Computed values

At the HSE06 with spin-orbit coupling where it matters, over all directions level, forsterite (Mg₂O₄Si) shows a mean electron mass of 0.43 m_e.

At the HSE06 with spin-orbit coupling where it matters, over all directions level, rock-salt PbTe (space group Fm-3m) shows a mean electron mass of 0.05 m_e. When it is measured, the electron mass is 0.22 m_e (cubic, 298 K).

At the HSE06 with spin-orbit coupling where it matters, over all directions level, Ge3Te2Se (space group P3m1) shows a mean electron mass of 0.19 m_e.

According to HSE06 with spin-orbit coupling where it matters, over all directions, MgS₂Zn (space group I-42d) has a mean electron mass of 0.24 m_e.

At the HSE06 with spin-orbit coupling where it matters, over all directions level, Zn4Se3S (space group R3m) shows a mean electron mass of 0.16 m_e.

According to HSE06 with spin-orbit coupling where it matters, over all directions, AlInTe₃ (space group Cc) has a mean electron mass of 0.31 m_e.

At the HSE06 with spin-orbit coupling where it matters, over all directions level, GeSi₇ (space group R3m) shows a mean electron mass of 0.28 m_e.

According to HSE06 with spin-orbit coupling where it matters, over all directions, Mg₃SSe₂ (space group Cmc2₁) has a mean electron mass of 0.23 m_e.

According to HSE06 with spin-orbit coupling where it matters, over all directions, In7GaP8 (space group F-43m) has a mean electron mass of 0.11 m_e.

At the HSE06 with spin-orbit coupling where it matters, over all directions level, GaPSZn (space group R3m) shows a mean electron mass of 0.37 m_e.

According to HSE06 with spin-orbit coupling where it matters, over all directions, InAlN2 (space group Pna21) has a mean electron mass of 0.24 m_e.

According to HSE06 with spin-orbit coupling where it matters, over all directions, alpha-Ga₄GeO₈ has a mean electron mass of 0.30 m_e.